formula; space group; system; method; remark; result
Mg₃Y₃IrPt₂; P31m; neutral platinum vacancy (V_Pt), simulation box of 27 atoms; HSE06; -; near-Fermi-level density of states (DOS, window half-width ≈ 0.4 eV) 0.575 states/eV per atom
CaLa9Y2; P4/mmm; neutral Ca interstitial, 24-atom cell, from the pure elements; PBEsol; -; defect formation enthalpy ΔHf 1.29 eV
FeTi₂Si₂(010) slab; C2/m; film 7.5 angstroms in thickness; r2SCAN+rVV10; -; net magnetic moment μ 0.43 Bohr magnetons per atom
AgCuAl₂Se₄; Amm2; -; PBEsol; -; computed Eg 0.55 eV
MoSeTe; P3̄m1; neutral selenium vacancy (V_Se) (site 2 of 2), simulation box of 36 atoms; HSE06; doubtful; "total spin moment per cell 0.500 Bohr magnetons; highest spin magnetic moment among all atomic sites 0.189 Bohr magnetons"
SrMnSi; -; (100) film, about 10 Å thick (on the ordered crystal's own axes), with Ca for the outermost Sr; r²SCAN; -; work function Φ 3.41 eV
SrPdIn₄; P2₁/m; substitutional lanthanum impurity at the strontium site (La_Sr), 1 out of 4; PBEsol; -; near-Fermi-level density of states (DOS, window half-width ≈ 0.4 eV) 0.376 states/eV per atom
VNi₃; -; film with its surfaces parallel to the (101̄0) planes, around 8 Å in thickness; HSE06; -; near-Fermi-level density of states (DOS, window half-width ≈ 0.2 eV) 0.368 states/eV per atom
GdTlSe₂(112̄0) slab; R3̄m; film 6.2 angstroms in thickness; HSE06; -; electron affinity 3.22 eV
Ca₃Mg₂Ga(010) slab; Cmmm; film 16.1 angstroms in thickness; HSE06; doubtful: it includes the strain energy of another functional's geometry; specific surface energy 0.61 J m⁻²
In₃CuAl₃Ge₂; P6̄2m; -; PBEsol; -; volume per atom 19.1 Å³/atom
MnPt9Sn2; P4/mmm; neutral Pt vacancy (site 1 of 4), 24-atom cell; PBEsol; -; "near-Fermi-level density of states (DOS, window half-width ≈ 0.4 eV) 0.695 states/eV per atom; DOS spin polarization near EF 28.21 %; total spin moment per cell 8.351 Bohr magnetons; highest spin magnetic moment among all atomic sites 3.788 Bohr magnetons"
Co2Sn3; P63/mmc; (0001) surface, 18.9 Å film; optB88-vdW; doubtful: it includes the strain energy of another functional's geometry; specific surface energy 0.79 J m⁻²
Ag₂GaAlTe₄; Fmm2; -; evGW0@r2SCAN; -; computed Eg 1.04 eV
beta-Ni₂P₂O₇(110) slab; -; film 9.9 angstroms in thickness; BEEF-vdW; not the ground state; net magnetic moment μ 0.36 Bohr magnetons per atom
PdSnS; Pca2₁; -; r²SCAN; -; "a 6.180 angstrom; lattice parameter b 6.186 angstrom; lattice constant c 6.150 angstrom"